Computed values

| compound | system | theory | remark | result |
|---|---|---|---|---|
| the reaction cyclo[C(CCH)CCHCHCH]* → cyclo[C(CC)CCHCHCH]* + H* on Al/Ir-terminated IrAl(110) | - | harmonic transition-state theory on RPBE//rev-vdW-DF2 | - | log10 of the forward rate constant in s⁻¹ (200 °C) -1.6; log10 of the forward rate constant in s⁻¹ (300 °C) 1.0; log10 of the forward rate constant in s⁻¹ (400 °C) 2.9; log10 of the backward rate constant in s⁻¹ (300 °C, per site at unit coverages) 3.9 |
| amorphous InGaZnO4 with a low mass density of 5.24 g cm⁻³ | Zn atom (bonded to 4 O; to 3 O without the defect; 3.43 Å from the defect) at interstitial H (charge +1; as a hydroxyl; nearest metals Ga at 2.3 Å, Zn at 2.5 Å, In at 2.6 Å, Ga at 2.8 Å and Zn at 3.4 Å) | HSE06 on r2SCAN geometries | such values missed their lab check; a learned potential made the glass; includes a lasting rearrangement of the glass; the sign means little, as η is near 1 | quadrupole coupling C_Q of ⁶⁷Zn -27.6 MHz |
| adsorbate-free Ru(0001) | surface Ru atom (bonded to 9 Ru, and to C and O of the adsorbate; 0.1 Å above the adsorbate-free surface's top heavy atom) beside intact adsorbed MeCHO, 0.99 nm⁻² coverage | PBEsol ΔSCF on r2SCAN+rVV10 geometries | at best metastable, as a reacted form is lower | core-level Ru 3d5/2 binding energy (from the Fermi level, calibrated to one measured line) 279.82 eV; core-level Ru 3d5/2 binding-energy shift (relative to the substrate's own line) -0.18 eV |
| (101)-oriented alpha-cristobalite SiO2 with 4.9 surface NH2 sites per nm² | band of the antisymmetric C-H stretch of CH3 bonded to N (the higher in wavenumber of 2 such; 2 modes per cell) at the reacting site after the step N-H* + Hf(NEtMe)4 → N-Hf(NEtMe)3* + HNEtMe, A_cell = 1.6 nm² | rev-vdW-DF2 | not checked against measurements; one of several forms of this termination; the product may have lower forms | infrared intensity (per cell, field normal to the surface) 7.5 km/mol |
| adsorbate-free Mo(110) | N atom (in C5H15N2Si; bonded to 2 C and Si, and to Mo of the surface) of reacted SiMe2(NMe2)2 (split into C5H15N2Si (on Mo) and CH3 (on Mo)), 0.89 nm⁻² coverage | r2SCAN on r2SCAN+rVV10 geometries | other products may be lower | Bader charge of N (ground state) -1.47 e; Bader charge of N (with the core hole, counting its charge) -1.32 e; adsorbate's gain of Bader electrons with the core hole (which overstates the charge transfer) 0.58 |
| SiH2OC(CH3)(CHC(CH3)(O)) adsorbed at the Si-terminated (111) face of NiSi2 | - | optB88-vdW//rev-vdW-DF2 | the same calculation in rev-vdW-DF2 missed its lab check | formation energy (against CH4(g), H2O(g), SiH4(g) and H2(g)) 2.82 eV |
| gas-phase reaction V(OEt)4 + H2O → V(OH)(OEt)3 + EtOH | - | transition-state theory on ωB97M(2)//PBE0-D3(BJ) | not checked against measurements; the saddle lies below the separated products; the barrier from the reactants' complex may be much higher | log10 of the rate per molecule in s⁻¹ under 100 Pa of the co-reactant (200 °C) -0.9; log10 of the rate per molecule in s⁻¹ under 100 Pa of the co-reactant (300 °C) -0.5; log10 of the rate per molecule in s⁻¹ under 100 Pa of the co-reactant (400 °C) -0.2 |
| a-In–Ga–Zn–O with cation ratio In:Ga:Zn = 1:3:2 | O atom (bonded to 1 Ga and 2 Zn; 3.71 Å from the defect) at interstitial H (charge +1; as a hydroxyl; nearest metals Ga at 2.5 Å, In at 2.6 Å, Zn at 2.7 Å, Ga at 2.9 Å and Ga at 3.3 Å) | r2SCAN | not checked against measurements; a learned potential made the glass; without the cell's charged background, about 0.2 eV higher per unit of positive charge; with the core hole its sign may differ | initial-state O 1s binding-energy shift (relative to its element's mean in the defect-free film) -0.34 eV; initial-state O 1s binding-energy shift (relative to the same atom without the defect) 0.24 eV |
| Mn-decorated Σ13 [-111](431) symmetrical tilt boundary in fcc copper | 1.02 solutes per nm² of boundary | PBEsol | the same calculation in r2SCAN missed its lab check | segregation energy from its most stable site in bulk Cu (negative if bound) (most stable site) -0.28 eV |
| interstitial hydrogen near the interface between amorphous Al2O3 and the underlying amorphous In3GaZn2O8 | on the a-Al2O3 side, 0.2 Å from interface 2, bonds: 1 O at charge +1, 1 Ga at charge -1 | HSE06 | one site in one model; one charge is only metastable; the H stays a proton, with its electrons on the stack's own atoms; this method missed its lab check; includes rebonding | vertical level above valence band of amorphous In3GaZn2O8 (charge 0 to +1) 1.28 eV; relaxation energy after the vertical transition (charge 0 to +1) 3.17 eV; mass-weighted displacement ΔQ between the charge states (+1/0) 10.4 amu^½ Å |
| the gas-phase ion-pair formation e⁻ + Hf(OMe)4(NCMe) → Hf(OMe)4⁻ + MeCN⁺ + e⁻ | NCMe: acetonitrile | B2GP-PLYP-D3(BJ)//ωB97X-D3(BJ) | not checked against measurements | thermochemical threshold energy at 0 K 13.21 eV |
| amorphous In-Ga-Zn oxide (In:Ga:Zn = 3:2:1) | Ga atom (bonded to 4 O; 3.21 Å from the defect) at interstitial H (charge -1; as H on metal; nearest metals Ga at 1.6 Å, In at 2.5 Å, In at 2.7 Å, Ga at 3.2 Å and Ga at 3.3 Å) | r2SCAN | not checked against measurements; a learned potential made the glass; usually not the lowest form at this charge; includes a lasting rearrangement of the glass; without the cell's charged background, about 0.2 eV higher per unit of positive charge; with the core hole its sign may differ | initial-state Ga 1s binding-energy shift (relative to its element's mean in the defect-free film) 0.54 eV; initial-state Ga 1s binding-energy shift (relative to the same atom without the defect) -0.23 eV |